Computed values

compound	symmetry	theory	calculated smallest direct gap [eV]
NaAg$_{3}$TiS$_{4}$	#215	TASK	2.266
zinc tungstate	#88	ωB97X	9.037